DFT results

When the Si_Al–V_Al complex in wurtzite AlN (P6_3mc) (charge +1, spin 3/2, about C1 symmetry, nucleus: Al with 4 N at 1.87 to 1.89 Å, 1.88 Å from the atom with the most spin) is calculated with PBEsol on HSE06 geometries (remark: the ground state is unsure), the ²⁷Al quadrupolar coupling constant is -3.18 MHz and the N↑ − N↓ in the atom's Voronoi cell is 0.002 electrons.
When the Ge_Al–Y_Al complex in sapphire (Al2O3) (charge 0, spin 1/2, about C3 symmetry, nucleus: Al with 6 O at 1.83 to 2.00 Å, 3.6 Å from the atom with the most spin, mean of 3 alike) is calculated with PBEsol on HSE06 geometries (remark: this charge is never the stable one), the ²⁷Al quadrupolar coupling constant is 3.00 MHz and the N↑ − N↓ in the atom's Voronoi cell is 0.003 electrons.